When the reaction [CH2O3S]H* + RuO4 → [CH2O3S]ORuO2(OH)* at a full inhibitor layer of methanesulfonic acid (bound by MeSO3H + OH* → CH3SO3* + H2O; 0.7 per nm²) on methylated a-SiO₂ slab modeling SiOCH, bearing 2.8 Si-CH₃ groups and 1.4 OH groups per nm² (1.45 nm² supercell) is calculated with r²SCAN+rVV10 (remark: not checked against measurements; one patch of a glass that a learned potential made; the slab may have a lower form), the reaction energy before product desorption, relative to the separated reactants is -0.84 eV.